Q: What does r2SCAN give for a neutral As interstitial in In2AlPAs2 [P1] (24 atoms per supercell) (remark: doubtful)?
A: The total spin magnetic moment of the cell is 0.333 μ_B and the maximum site-projected spin moment is 0.048 μ_B.

Q: What does rMS-RPBEl give for a substitutional Fe impurity at the P site in enargite-type Cu3PS4 (substitution level 1/4)?
A: The total spin magnetic moment of the cell is 3 μ_B and the maximum site-projected spin moment is 3.088 μ_B.

Q: What does optB88-vdW give for a substitutional I impurity at the S site (site 1 of 3) in Li5GaS4 [P2_1/m] (substitution level 1/16)?
A: The total spin magnetic moment of the cell is 0.999 μ_B and the maximum site-projected spin moment is 0.270 μ_B.

Q: What does PBEsol give for neutral antisite Se on the Bi sublattice in beta-KP2BiSe6 (40 atoms per supercell) (remark: doubtful)?
A: The total spin magnetic moment of the cell is 0.271 μ_B and the maximum site-projected spin moment is 0.064 μ_B.

Q: What does r2SCAN give for a neutral vacant In site (site 4 of 4) in In4Al3P7 [R3m] (42 atoms per supercell) (remark: doubtful)?
A: The total spin magnetic moment of the cell is 1 μ_B.

Q: What does vdW-DF-C09 give for a substitutional Co impurity at the S site (site 1 of 3) in ZrS3 [P2_1/m] (substitution level 1/24)?
A: The total spin magnetic moment of the cell is 1 μ_B and the maximum site-projected spin moment is 0.984 μ_B.

Task: estimate the BLYP result for Pt substituting for Mn in Li2MnF5 [C2/c] (1 in 4).
Answer: total spin magnetic moment of the cell 3 μ_B and maximum site-projected spin moment 3.546 μ_B

Task: estimate the LDA result for a substitutional Se impurity at the I site in ICl [Cmcm] (substitution level 1/16).
Answer: total spin magnetic moment of the cell 0.999 μ_B and maximum site-projected spin moment 0.436 μ_B

Task: estimate the PBEsol result for a neutral vacant Si site (site 1 of 2) in TiSi3O8 [C2] (24 atoms per supercell).
Answer: total spin magnetic moment of the cell 2 μ_B and maximum site-projected spin moment 0.668 μ_B

Q: What does r²SCAN+rVV10 give for a neutral Ca interstitial in Ca2MnBr6 [P-31m] (27 atoms per supercell)?
A: The total spin magnetic moment of the cell is 13 μ_B and the maximum site-projected spin moment is 4.601 μ_B.

Task: estimate the PBEsol result for neutral antisite Bi on the Na sublattice in NaBiTi2O6 [R3] (40 atoms per supercell) (remark: doubtful).
Answer: total spin magnetic moment of the cell 0.378 μ_B and maximum site-projected spin moment 0.069 μ_B

Q: What does TASK give for a neutral vacant Si site (site 1 of 2) in ScSi2TaO8 [I-4] (48 atoms per supercell)?
A: The total spin magnetic moment of the cell is 4.001 μ_B and the maximum site-projected spin moment is 0.741 μ_B.

Q: What does r2SCAN give for a substitutional Zn impurity at the Ga site in langasite-type Ba3Ga3Si2TaO14 (substitution level 1/6)?
A: The total spin magnetic moment of the cell is 1 μ_B and the maximum site-projected spin moment is 0.284 μ_B.

Task: estimate the BLYP result for a substitutional P impurity at the S site (site 1 of 3) in Ba2TeS4 [P2_1/m] (substitution level 1/16).
Answer: total spin magnetic moment of the cell 1 μ_B and maximum site-projected spin moment 0.222 μ_B

Q: What does PBEsol give for a neutral vacant Ba site (site 2 of 2) in Ba2BiNbO6 [R3] (30 atoms per supercell) (remark: doubtful)?
A: The total spin magnetic moment of the cell is 0.422 μ_B and the maximum site-projected spin moment is 0.064 μ_B.

Q: What does BLYP+U give for a neutral vacant U site in Ba2UNiO6 [Fm-3m] (40 atoms per supercell) (remark: doubtful: the moment doesn't fit the electron count, so bands are partly filled on this k-mesh)?
A: The total spin magnetic moment of the cell is 6.302 μ_B and the maximum site-projected spin moment is 1.742 μ_B.

Task: estimate the M05 result for Mg substituting for Li in LiN3 [C2/m] (1 in 12) (remark: doubtful).
Answer: total spin magnetic moment of the cell 0.250 μ_B and maximum site-projected spin moment 0.017 μ_B

Task: estimate the LDA result for a substitutional Zn impurity at the Si site (site 2 of 2) in 4H-SiC (substitution level 1/16) (remark: doubtful).
Answer: total spin magnetic moment of the cell 0.153 μ_B and maximum site-projected spin moment 0.017 μ_B

Task: estimate the LDA result for a substitutional W impurity at the Ge site in ilmenite-type MgGeO3 (substitution level 1/8).
Answer: total spin magnetic moment of the cell 1.999 μ_B and maximum site-projected spin moment 1.352 μ_B

Q: What does PBEsol give for a substitutional Hg impurity at the Al site in double perovskite Sr2AlTaO6 [Fm-3m] (substitution level 1/4) (remark: doubtful)?
A: The total spin magnetic moment of the cell is 0.999 μ_B and the maximum site-projected spin moment is 0.252 μ_B.

Q: What does optB88-vdW give for Sb substituting for Pb in HPbOI [Pnma] (12.5% Sb)?
A: The total spin magnetic moment of the cell is 0.997 μ_B and the maximum site-projected spin moment is 0.324 μ_B.

Q: What does PBEsol give for a substitutional Na impurity at the Sr site in SrY2O4 [Cmcm] (substitution level 1/4)?
A: The total spin magnetic moment of the cell is 0.998 μ_B and the maximum site-projected spin moment is 0.111 μ_B.

Task: estimate the PBEsol result for a substitutional B impurity at the Ge site in CaGeTe2 [Pm] (substitution level 1/8).
Answer: total spin magnetic moment of the cell 0.937 μ_B and maximum site-projected spin moment 0.261 μ_B

Task: estimate the HSE06 result for Nb substituting for Cr (site 1 of 2) in SrCr4Se8 [R-3m] (1 in 8).
Answer: total spin magnetic moment of the cell 19.69 μ_B and maximum site-projected spin moment 3.033 μ_B

Task: estimate the optPBE-vdW result for a neutral vacant Cu site in Li2Cu2TeO6 [C2/m] (33 atoms per supercell).
Answer: total spin magnetic moment of the cell 0.999 μ_B and maximum site-projected spin moment 0.526 μ_B

Task: estimate the r2SCAN result for a neutral Cu-on-La antisite in LaCu2InO4 [P-3m1] (32-atom cell).
Answer: total spin magnetic moment of the cell 2 μ_B and maximum site-projected spin moment 0.800 μ_B

Task: estimate the r2SCAN result for Sb substituting for Sn in antiperovskite Ca3SnO [Pm-3m] (1 in 8) (remark: doubtful).
Answer: total spin magnetic moment of the cell 0.250 μ_B and maximum site-projected spin moment 0.006 μ_B

Task: estimate the r2SCAN result for Zn substituting for In in wolframite InTaO4 [P2/c] (12.5% Zn).
Answer: total spin magnetic moment of the cell 0.997 μ_B and maximum site-projected spin moment 0.123 μ_B

Task: estimate the BEEF-vdW result for a substitutional Mo atom in trigonal Se (3.7% Mo-doped) (remark: doubtful: the moment doesn't fit the electron count, so bands are partly filled on this k-mesh).
Answer: total spin magnetic moment of the cell 1 μ_B and maximum site-projected spin moment 1.031 μ_B

Task: estimate the PBEsol result for a neutral I vacancy (next to 1 Ga, 3 In and 2 Na) in NaIn2GaI4 [P2/m] (32-atom cell).
Answer: total spin magnetic moment of the cell 0.999 μ_B and maximum site-projected spin moment 0.139 μ_B

Q: What does mBEEF give for a neutral vacant P site (next to 2 Al and 2 In) in In2Al3P2As3 [Cm] (30 atoms per supercell) (remark: doubtful)?
A: The total spin magnetic moment of the cell is 0.000 μ_B and the maximum site-projected spin moment is 0.000 μ_B.

Q: What does LDA give for Cr substituting for Si (site 3 of 4) in SnSi2N4 [Pm] (1 in 8)?
A: The total spin magnetic moment of the cell is 2 μ_B and the maximum site-projected spin moment is 1.878 μ_B.